First-principles data

Within PBEsol, Ti2Cu3Ga in Cmmm is found to have a lowest optical phonon at the zone centre (negative if imaginary) of 107.2 cm⁻¹.

orthorhombic ordered Mo0.5W0.5NbSe4 in Pmm2 was studied in r²SCAN+D3(BJ)-ATM, where its density of states within about 0.4 eV of the Fermi level equals 0.475 states/eV per atom.

Within PBEsol, hexagonal CaCo5 in P6/mmm (applied [11-20]–[1-100] shear of +1.2%) is found to have a mean distance to the nearest neighbour of 2.462 Å, a shortest distance from Ca to its first shell of neighbours of 2.802 Å and a longest distance from Ca to its first shell of neighbours of 3.123 Å.

ZrNbI6 in P-31m was studied in r²SCAN+rVV10 (remark: doubtful: a missing or small moment may come from starting with too little spin, or none), where its computed band gap equals 0.0 eV.

Within SevenNet-0 (machine-learned potential), MnFe5CoGe in P2/m (+2% biaxial strain in the (100) plane) is found to have a volume of 12 Å³/atom.

trigonal W2Co8NiGa in P3m1 was studied in PBEsol, where its density of states within about 0.4 eV of the Fermi level equals 1.365 states/eV per atom, its spin polarisation near the Fermi level equals -8.71 % and its largest spin moment on one atom equals 1.282 μB.

Within HISS+SOC, monoclinic TiPtGe in P2_1/m (keeping the VPtGe lattice) is found to have a computed band gap of 0.0 eV.

Within HSE06, rhombohedral SrBi2TiO6 in R3 (P = 12 GPa) is found to have a change in volume of -11.91 %.

Within PBEsol, tetragonal Hf4AuIn3 in I4/mmm is found to have a volume of 20 Å³/atom.

trigonal NbSn2S2Se4 in P3m1 was studied in BEEF-vdW, where its formation energy equals -0.3 eV/atom.

monoclinic Pb2Ge3HgTe6 in C2/m was studied in PET-OMAD-S (machine-learned potential), where its lowest optical phonon at the zone centre (negative if imaginary) equals 15.30 cm⁻¹.

tetragonal Mn3Co3Pt2Ni2 in P4mm was studied in PET-OMat-S (machine-learned potential), where its volume equals 13 Å³/atom.